According to r2SCAN, ZnHf2Zr3Ta2O16(100) (P2_1, No. 4) has a surface energy of 1.4 J/m2.

At the r2SCAN+rVV10 level, Ta5AlSb2(110) (I4/mcm, No. 140) shows a surface energy of 1.9 J/m2.